compound & space group & experiment & functional & theoretical widest DOS gap near the Fermi level E$_F$ [eV] & theoretical E$_{LUMO}$ − E$_{HOMO}$ [eV] \\
\hline
KIO3 & R3c & KIO3 (P1): optical gap 4.02 eV (single crystal, 298 K, optical absorption edge) & DD-RSH-CAM & 5.597 & 5.597 \\